HSE06 hybrid DFT gives Al$_2$CNTa$_4$ (P$\bar{3}$m1) a DOS within ~0.4 eV of E$_F$ of 0.235 states/eV per atom.
r2SCAN meta-GGA predicts that Co substituting for Ta (CoTa) in alpha-CTa$_2$ (P$\bar{3}$m1) (1 of 18 replaced) (remark: doubtful) has a substitutional energy of 2.90 eV.
DFT (PBEsol) gives Ti8AlGa5 (C2/m) a volume per atom of 15.3 Å^3/atom.
r2SCAN meta-GGA predicts that the (100) surface plane of GeHfV (P4/nmm) (t$_{film}$ = 7.3 Å) has a surface formation energy of 2.58 J m⁻².
MGGAC gives a sheet of Sn2SSe3 (Pmn21) (1 layer) a computed minimum vertical band gap of 1.876 eV.
WC gives a neutral In self-interstitial (In$_{\mathrm{i}}$) in AlGa$_4$InSb$_6$ (P2) (24-atom cell, chemical potentials of the pure elements) (remark: doubtful: it includes the strain energy of another functional's geometry) a formation energy E$_f$ of 1.51 eV.
SCAN+rVV10 predicts that P substituting for Te (site 1 of 5) in MgCd5SeTe5 (Pm) (1 in 10) has a computed largest gap near E$_F$ of 1.041 eV and a computed energy gap between occupied and unoccupied states of 0.000 eV.
PET-OMat-S (machine-learned potential) gives AuCuSr$_2$ (P2$_1$/m) a ΔE$_f$ of -0.44 eV/atom.
PET-MAD-S 1.6 (machine-learned potential) predicts that the (100) surface of Ti2Pd3 (Cmcm) (7.0 Å film) has a surface formation energy of 1.80 J m⁻².
rVV10 gives the (010) surface plane of Ge$_4$SnTe$_5$ (Cm) (t$_{film}$ = 6.3 Å) an ionization potential of 4.75 eV.
BEEF-vdW predicts that a thin (110)-oriented layer of AgAu$_2$Zn (around 10 angstroms thick, outermost silver swapped out for indium) has an electron work function of 4.71 eV.
r2SCAN meta-GGA gives Au$_6$Bi$_3$In$_2$Sb (Pm) a calculated density of 12.29 g/cc, an avg. NN distance r$_{NN}$ of 2.844 Å, an a-axis lattice constant of 7.725 Å, a lattice parameter b of 5.583 Å, a unit-cell parameter c of 7.789 Å and a β (conventional cell) of 119.6 degrees.
HSEsol predicts that a neutral Sc vacancy (site 3 of 5) in Sc7AlN8 (P2/m) (32-atom cell) has a computed largest gap near E$_F$ of 0.587 eV, a computed energy gap between occupied and unoccupied states of 0.000 eV and a maximum spin magnetic moment on a single atom of 0.458 Bohr magnetons.
DFT-LDA predicts that a freestanding sheet of BiFS (Pnma) (number of layers: 1) has an ionization potential of 6.19 eV.
r2SCAN meta-GGA predicts that Ni substituting for Ag (NiAg) in chalcopyrite AgAlS$_2$ (1 of 8 replaced) has a computed largest gap near E$_F$ of 1.097 eV and a computed energy gap between occupied and unoccupied states of 1.097 eV. As measured, undoped AgAlS2 (chalcopyrite, I-42d) has a band gap of 3.13 eV.
HSE12s gives the (101) surface plane of Bi$_4$PdRh (P4/mmm) (t$_{film}$ = 7.7 Å) a DOS within ~0.2 eV of E$_F$ of 0.442 states/eV per atom.